We ran PBEsol on the (100) facet of MgCdZnO<sub>3</sub> (Imm2, #44) (6.7 Å thick film) and found that its surface energy per unit area is 1.06 J/m2. We ran PBE on the (100) facet of ordered SrZr<sub>0.5</sub>Ti<sub>0.5</sub>O<sub>3</sub> (I4/m, #87) (5.6 Å thick film) and found that its E<sub>vac</sub> − E<sub>CBM</sub> is 1.73 eV. When the (010) facet of Ga<sub>2</sub>AlPAs<sub>2</sub> (Imm2, #44) (5.9 Å thick film) is calculated with HSE06@PBE, the computed band gap E<sub>g</sub> is 0.94 eV. Measurements on In2S3 (β, tetragonal, spinel type, I41/amd) find a smallest direct gap of 2.03 eV. When In2S3 (R-3c) is calculated with LDA, the computed smallest valence-to-conduction band gap at the same k-point is 0.766 eV. When Fe3Co2Pt (P2/m) is calculated with r2SCAN, the net magnetic moment μ is 2.21 μB/atom. When MnSnGe (P4/nmm, #129) is calculated with WC (remark: not the ground state), the electronic density of states near the Fermi level (within about 0.2 eV) is 0.671 states/eV per atom, the DOS spin polarization near E<sub>F</sub> is -30.82 % and the highest spin moment of any atom is 3.047 Bohr magnetons. When Ge substituting for As (10-fold site) in CoAgAs4 (R-3m) (6.25% Ge) is calculated with PBE+SOC, the electronic density of states near the Fermi level (within about 0.4 eV) is 0.476 states/eV per atom. We ran PBEsol on the (100) facet of ordered Cd<sub>0.4</sub>Hg<sub>0.4</sub>Zn<sub>0.2</sub>S (Imm2, #44) (8.1 Å thick film) and found that its ionization potential is 5.71 eV. When a Ge<sub>Sb</sub> center in pyrite-type PdSb<sub>2</sub> (12.5% Ge doping) is calculated with PBEsol, the cell parameter a is 6.412 Å, the mean distance between the dopant and its 4 nearest neighbours is 2.611 Å and the relative change in mean atomic volume is -2.322 %. We ran LAK on Cs<sub>4</sub>Au<sub>7</sub>Sn<sub>2</sub> (R-3m, #166) and found that its electronic density of states near the Fermi level (within about 0.4 eV) is 0.259 states/eV per atom. We ran PBEsol on MgZnSc4O8 (F-43m) and found that its volume per atom is 11.8 Å³ per atom. We ran r2SCAN on a neutral Al vacancy (6-fold site) in Cu2Al3 (P-3m1) (45-atom cell) and found that its electronic density of states near the Fermi level (within about 0.4 eV) is 0.230 states/eV per atom.